HSE06-D3(BJ)//r2SCAN+rVV10 run on (2×2) reconstruction of clean InP(111)A, reaction Si2H6(g) → SiH3* + SiH3* (dissociative adsorption; SiH3 goes to the In atom and SiH3 to the P atom) at two bonded surface atoms (bare In and bare P), lateral cell area of 1.80 nm² (remark: r2SCAN+rVV10 missed its lab check on barriers) finished: activation energy with respect to the adsorbed reactant = 1.31 eV, ETS relative to separated reactants = 0.74 eV, reverse activation barrier Ea(rev) = 1.49 eV, overall energy barrier (largest rise from any state to a later one) = 1.31 eV
HSE06 on r2SCAN geometries run on amorphous-phase Ga2O3, H atom (neighbours Ga at 1.58 Å (which has 2 O); nearest O at 2.26 and 2.66 Å) at an O vacancy with one H 2.1 Å away (charge 0; as H on metal; the missing O was bonded to 2 Ga; the metals nearest to the vacant site are Ga at 1.2 Å, Ga at 2.2 Å, Ga at 3.2 Å, Ga at 3.5 Å and Ga at 3.5 Å) (remark: not checked against measurements; a learned potential made the glass; this form is never the stable one in HSE06) finished: isotropic hyperfine constant A_iso of ¹H = 284 MHz, principal ¹H hyperfine coupling constant of least magnitude = 280 MHz, intermediate-magnitude principal value of the ¹H hyperfine tensor = 285 MHz, ¹H A-tensor principal value (largest by absolute value) = 287 MHz
r2SCAN+rVV10 run on GaN, layered hexagonal, buckling suppressed by constraint, cation-site dopants Zn (8.33%) and Hf (8.33%), εxx = εyy = 0% referred to the wurtzite phase's (0001) plane, one SQS realization, Ga40Zn4Hf4N48 (remark: not checked against measurements) finished: energy relative to the wz film = 451.1 meV per formula unit
rev-vdW-DF2 run on halfway point between AbBcBbA BcCaCcB and AbBcBbA CaAbAaC stacking in a parallel bilayer of MoSi2N4, under a normal load of 2 GPa, stacking sequence read from the bottom, uppercase = anion (remark: not checked against measurements) finished: energy (enthalpy) relative to AbBcBbA BcCaCcB stacking = 18.45 meV per unit cell, perpendicular distance between facing atomic planes of neighbouring layers = 2.903 Å